Relaxed structures from a DFT study of the aqueous equilibrium [As(C3H2O4)(OH)4]⁻ + C3H4O4 ⇌ [As(C3H3O4)2(OH)4]⁻; ligand, in any protonation state: malonate

They can include metastable forms and fragments. Learned potentials proposed many of the starting structures.

A dissolved species (1 As, 6 C, 6 H and 10 O atoms, charge -1, singlet), relaxed in B3LYP-D4 in a continuum of water:
23
pbc="F F F"
As 0.901 -0.349 -0.265
O 1.559 1.406 -0.107
C 1.348 2.271 0.868
O 1.876 3.371 0.828
C 0.481 1.853 2.035
C -0.738 1.023 1.704
O -0.615 0.06 0.81
O -1.806 1.196 2.269
H 1.117 1.228 2.688
H 0.181 2.74 2.602
O 0.105 -2.042 -0.471
C -1.066 -2.338 -1.008
O -1.433 -3.501 -1.055
C -1.937 -1.216 -1.523
C -1.245 -0.043 -2.179
O -0.071 0.348 -1.721
O -1.763 0.557 -3.108
H -2.482 -0.813 -0.651
H -2.68 -1.626 -2.215
O 1.867 -0.959 1.114
O 2.185 -0.707 -1.448
H 1.295 -1.311 1.817
H 2.92 -1.145 -0.986

A dissolved species (1 As, 6 C, 8 H and 11 O atoms, charge -1, singlet), relaxed in B3LYP-D4 in a continuum of water:
26
pbc="F F F"
As 0.983 0.716 0.352
O 1.659 1.515 1.928
C 1.7 0.988 3.133
O 2.184 1.62 4.063
C 1.176 -0.418 3.334
C -0.076 -0.807 2.576
O -0.231 -0.379 1.342
O -0.923 -1.528 3.087
H 1.016 -0.592 4.403
H 1.974 -1.101 2.995
O -2.807 -1.848 -4.435
C -2.572 -1.11 -3.493
O -3.514 -0.327 -2.994
C -1.189 -1.065 -2.864
C -0.971 -0.141 -1.685
O 0.232 -0.187 -1.214
O -1.878 0.58 -1.239
H -0.468 -0.794 -3.653
H -0.92 -2.089 -2.559
O 2.126 -0.673 0.451
O -0.244 2.028 0.325
O 2.153 1.622 -0.665
H -3.127 0.195 -2.23
H 2.988 -0.389 0.103
H -1.036 1.703 -0.162
H 1.766 2.482 -0.899

A dissolved species (1 As, 6 C, 10 H and 12 O atoms, charge -1, singlet), relaxed in B3LYP-D4 in a continuum of water:
29
pbc="F F F"
As 0.372 1.978 0.857
O 1.333 0.218 1.046
C 1.949 -0.456 0.124
O 2.481 0.028 -0.876
C 1.976 -1.956 0.394
C 0.64 -2.41 0.928
O -0.391 -2.396 0.266
O 0.665 -2.818 2.186
H 2.192 -2.488 -0.541
H 2.773 -2.164 1.123
O -0.563 0.893 -0.554
C -1.817 0.948 -0.867
O -2.606 1.827 -0.505
C -2.292 -0.22 -1.725
C -1.237 -0.709 -2.699
O -0.349 -1.593 -2.274
O -1.189 -0.308 -3.852
H -3.183 0.086 -2.284
H -2.569 -1.024 -1.024
O 1.496 2.498 -0.44
O 1.43 2.719 2.111
O -0.698 3.394 0.658
O -0.755 1.218 2.067
H -0.231 -3.086 2.47
H -0.434 -1.845 -1.31
H 2.002 1.713 -0.759
H 1.017 2.587 2.98
H -1.546 3.065 0.278
H -0.468 0.303 2.223

A dissolved species (1 As, 6 C, 8 H and 11 O atoms, charge -1, singlet), relaxed in B3LYP-D4 in a continuum of water:
26
pbc="F F F"
As -0.573 -0.04 -0.479
O -0.332 -1.85 0.703
C 0.018 -1.941 1.921
O 0.358 -0.958 2.63
C -0.013 -3.338 2.516
C 0.599 -3.548 3.891
O 0.733 -4.668 4.358
O 0.966 -2.479 4.577
H 0.454 -4.044 1.814
H -1.072 -3.642 2.584
O 1.582 3.202 -3.264
C 0.329 3.004 -3.677
O 0.059 2.462 -4.733
C -0.695 3.518 -2.696
C -0.962 2.566 -1.538
O -0.387 1.39 -1.69
O -1.657 2.891 -0.591
H -0.375 4.48 -2.271
H -1.65 3.67 -3.219
O 0.284 0.854 0.749
O 0.492 -0.912 -1.574
O -2.2 -0.277 -0.485
H 0.801 -1.666 4.007
H 2.208 2.828 -3.914
H 0.365 0.29 1.576
H 0.667 -1.791 -1.193

A dissolved species with 12 outer waters (1 As, 6 C, 32 H and 23 O atoms, charge -1, singlet), relaxed in B3LYP-D4 in a continuum of water:
62
pbc="F F F"
As 0.609 0.977 0.307
O 1.2 2.094 1.706
C 1.214 1.826 2.985
O 1.728 2.63 3.763
C 0.638 0.521 3.474
C -0.587 -0.001 2.755
O -0.663 0.103 1.456
O -1.489 -0.543 3.391
H 0.426 0.598 4.546
H 1.431 -0.236 3.339
O -2.647 -3.056 -3.574
C -2.539 -1.968 -3.021
O -3.609 -1.255 -2.732
C -1.179 -1.39 -2.692
C -1.142 -0.298 -1.652
O 0.01 -0.2 -1.067
O -2.114 0.439 -1.436
H -0.784 -0.949 -3.627
H -0.498 -2.202 -2.416
O 1.761 -0.328 0.73
O -0.688 2.211 0.005
O 1.779 1.764 -0.82
H -3.331 -0.435 -2.236
H 2.68 0.044 0.78
H -1.418 1.781 -0.498
H 1.627 2.737 -0.832
O -2.074 -2.509 0.032
H -2.373 -3.38 -0.307
H -2.709 -2.24 0.734
O 0.963 5.151 2.352
H 1.059 4.951 1.396
H 1.408 4.411 2.805
O 4.15 1.032 0.599
H 4.232 1.685 1.334
H 3.607 1.496 -0.068
O -1.547 3.684 2.286
H -1.306 3.107 1.532
H -0.753 4.246 2.398
O 4.355 2.949 2.628
H 4.491 3.813 2.208
H 3.472 3.012 3.045
O -0.176 -4.344 -4.063
H -0.316 -5.17 -4.55
H -1.07 -3.948 -3.97
O -2.502 -4.997 -1.191
H -2.738 -4.626 -2.057
H -1.517 -5.08 -1.23
O 0.267 -4.995 -1.369
H 0.242 -4.696 -2.306
H 0.501 -4.208 -0.827
O 0.581 -2.937 0.506
H 1.051 -2.081 0.517
H -0.375 -2.703 0.411
O -3.683 -1.577 2.086
H -2.928 -1.147 2.554
H -4.237 -0.844 1.777
O 0.934 4.42 -0.414
H 0.786 5.076 -1.113
H 0.105 3.899 -0.359
O 1.646 0.973 -3.512
H 2.351 1.484 -3.934
H 1.688 1.229 -2.565

A dissolved species with 12 outer waters (1 As, 6 C, 30 H and 22 O atoms, charge -1, singlet), relaxed in B3LYP-D4 in a continuum of water:
59
pbc="F F F"
As 0.067 -0.047 0.75
O 0.219 1.745 1.251
C -0.422 2.378 2.21
O -0.189 3.563 2.409
C -1.406 1.615 3.064
C -2.27 0.609 2.342
O -1.754 -0.099 1.378
O -3.445 0.435 2.668
H -0.812 1.048 3.803
H -2.038 2.322 3.611
O -0.246 -1.81 0.193
C -1.091 -2.261 -0.704
O -1.118 -3.461 -0.957
C -2.043 -1.304 -1.371
C -1.542 0.091 -1.658
O -0.708 0.669 -0.83
O -1.939 0.702 -2.645
H -2.907 -1.196 -0.69
H -2.412 -1.751 -2.301
O 0.666 -0.6 2.32
O 1.614 0.057 -0.118
H 0.984 -1.543 2.29
H 2.315 -0.56 0.271
O 1.777 2.765 -3.38
H 0.82 2.962 -3.251
H 2.141 2.679 -2.464
O 1.297 -1.35 -2.568
H 1.581 -0.773 -3.316
H 1.36 -0.781 -1.774
O 3.474 -1.628 0.667
H 3.03 -2.137 1.379
H 3.403 -2.227 -0.119
O 1.61 4.646 0.533
H 0.966 4.29 1.186
H 1.07 5.148 -0.097
O -0.92 3.267 -2.949
H -1.317 2.371 -2.848
H -1.363 3.655 -3.718
O 1.985 0.366 -4.616
H 1.932 1.258 -4.177
H 2.905 0.284 -4.909
O 2.936 -3.286 -1.474
H 2.313 -3.85 -0.968
H 2.361 -2.644 -1.958
O 1.096 -4.662 0.185
H 0.244 -4.338 -0.194
H 1.024 -5.627 0.224
O 2.756 2.497 -0.829
H 2.324 1.673 -0.516
H 2.336 3.226 -0.317
O 1.741 -3.076 2.315
H 1.845 -3.562 3.146
H 1.466 -3.736 1.631
O -4.793 -1.448 1.048
H -5.637 -1.628 1.487
H -4.341 -0.802 1.633
O -4.696 1.929 4.688
H -4.233 1.42 3.989
H -4.016 2.518 5.046

A dissolved species with 12 outer waters (1 As, 6 C, 34 H and 24 O atoms, charge -1, singlet), relaxed in B3LYP-D4 in a continuum of water:
65
pbc="F F F"
As 0.131 0.766 -0.265
O 0.897 -1.054 -0.014
C 1.221 -1.925 -0.915
O 1.63 -1.65 -2.048
C 1.067 -3.37 -0.461
C -0.044 -3.456 0.56
O -1.235 -3.458 0.251
O 0.369 -3.476 1.805
H 0.841 -3.993 -1.335
H 2.022 -3.693 -0.022
O -1.233 -0.344 -1.159
C -2.491 -0.102 -1.345
O -3.067 0.953 -1.076
C -3.228 -1.299 -1.929
C -2.315 -2.105 -2.829
O -1.674 -3.141 -2.333
O -2.149 -1.801 -4.007
H -4.092 -0.949 -2.507
H -3.583 -1.903 -1.08
O 0.914 0.896 -1.893
O 1.557 1.525 0.509
O -0.786 2.298 -0.531
O -0.755 0.419 1.269
H -0.383 -3.27 2.464
H -1.675 -3.226 -1.333
H 1.329 0.028 -2.124
H 1.386 1.765 1.454
H -1.727 2.061 -0.719
H -0.173 0.048 1.982
O 2.741 -1.909 2.656
H 2.179 -2.563 2.205
H 3.111 -1.338 1.939
O 0.648 5.92 0.839
H 1.574 5.846 1.114
H 0.184 5.169 1.294
O -1.383 -2.586 3.481
H -1.869 -3.148 4.103
H -2.062 -2.09 2.945
O 1.133 2.163 3.165
H 0.912 1.262 3.492
H 1.894 2.463 3.682
O -2.933 -1.111 1.849
H -2.203 -0.517 1.544
H -3.572 -0.523 2.278
O 2.471 3.175 -2.462
H 1.776 3.822 -2.205
H 2.036 2.319 -2.265
O 0.559 -0.495 3.484
H 1.379 -0.995 3.238
H -0.1 -1.178 3.724
O -0.884 0.995 -4.106
H -1.317 0.126 -4.132
H -0.314 0.962 -3.308
O 3.72 -0.188 0.727
H 4.461 0.349 1.045
H 2.974 0.447 0.609
O -0.728 3.798 1.863
H -0.804 3.269 1.038
H -0.122 3.267 2.422
O 0.242 4.665 -1.637
H -0.155 3.83 -1.305
H 0.43 5.175 -0.816
O 0.619 -2.423 -4.622
H 0.991 -2.234 -3.74
H -0.34 -2.271 -4.509
